DFT results

crystal, symmetry, functional, intrinsic Seebeck coefficient at room temperature with DOS scattering [uV/K], intrinsic Seebeck coefficient at 600 K with DOS scattering [uV/K], intrinsic Seebeck coefficient at 900 K with DOS scattering [uV/K]
HoAs, Fm-3m, HSE, -4, -7, -9